Calculated properties

When the gas-phase dissociation Ir(hfac)(CO) → Ir(CO) + hfac (hfac: hexafluoroacetylacetonato) is calculated with B2GP-PLYP-D3(BJ)//ωB97X-D3(BJ) (remark: not checked against measurements), the bond dissociation energy at 0 K is 3.90 eV.
When the gas-phase dissociation SiH2(SMe) → SiH2 + SMe is calculated with CCSD(T)//ωB97X-D3(BJ) (remark: not checked against measurements), the bond dissociation energy at 0 K is 2.68 eV.
We ran B2GP-PLYP-D3(BJ)//ωB97X-D3(BJ) on the gas-phase dissociation SnH2(thf) → SnH2 + THF (thf: tetrahydrofuran) (remark: not checked against measurements) and found that its bond dissociation energy at 0 K is 0.76 eV.
When the reaction SiH₂=NH(g) → SiH₂N(g) + H(g) (parent molecule: silanimine) is calculated with r2SCAN-D4//ωB97X-D3(BJ) (remark: not checked against measurements), the bond dissociation energy at 0 K is 4.46 eV.
When the PHBr + H channel of gas-phase PH₂Br dissociation is calculated with B2GP-PLYP-D3(BJ)//ωB97X-D3(BJ) (remark: not checked against measurements), the bond dissociation energy at 0 K is 3.16 eV.
We ran PBE0-D3(BJ)//ωB97X-D3(BJ) on the gas-phase dissociation benzotriazole → C6H4N3 (SMILES c1ccc2c(c1)[N]N=N2) + H (remark: not checked against measurements) and found that its bond dissociation energy at 0 K is 4.42 eV.
We ran PBE0-D3(BJ)//ωB97X-D3(BJ) on the gas-phase dissociation AuF2 → AuF + F (remark: not checked against measurements; includes a large, rough spin-orbit shift) and found that its bond dissociation energy at 0 K is 3.10 eV.
We ran r2SCAN-D4//ωB97X-D3(BJ) on the gas-phase dissociation GeH2Et → GeHEt + H (remark: not checked against measurements) and found that its bond dissociation energy at 0 K is 2.53 eV.
When the AuBr + Br channel of gas-phase AuBr₂ dissociation is calculated with CCSD(T)//ωB97X-D3(BJ) (remark: not checked against measurements), the bond dissociation energy at 0 K is 2.04 eV.
When the TiO + I channel of gas-phase TiOI dissociation is calculated with CCSD(T)//ωB97X-D3(BJ) (remark: not checked against measurements; some of this molecule's thresholds have a large triples correction), the bond dissociation energy at 0 K is 3.27 eV.
When the gas-phase dissociation BMe2Br → BMeBr + CH3 is calculated with r2SCAN-D4//ωB97X-D3(BJ) (remark: not checked against measurements), the bond dissociation energy at 0 K is 4.12 eV.
When the gas-phase dissociation HCHO → HCO + H is calculated with ωB97M-V//ωB97X-D3(BJ) (remark: not checked against measurements), the bond dissociation energy at 0 K is 3.71 eV.
When the reaction RuH(PF₃)₄(g) → RuH(PF₃)₃(g) + PF₃(g) is calculated with r2SCAN-D4//ωB97X-D3(BJ) (remark: not checked against measurements), the bond dissociation energy at 0 K is 1.90 eV.
We ran B2GP-PLYP-D3(BJ)//ωB97X-D3(BJ) on the SiBr + Cl channel of gas-phase SiClBr dissociation (remark: not checked against measurements) and found that its bond dissociation energy at 0 K is 4.33 eV.
We ran r2SCAN-D4//ωB97X-D3(BJ) on the gas-phase dissociation Te(NMe2)2 → Te(NMe2) + NMe2 (remark: not checked against measurements) and found that its bond dissociation energy at 0 K is 1.47 eV.
We ran PBE0-D3(BJ)//ωB97X-D3(BJ) on the gas-phase dissociation MeSO3H → CH3SO3 + H (parent molecule: methanesulfonic acid) (remark: not checked against measurements) and found that its bond dissociation energy at 0 K is 4.36 eV.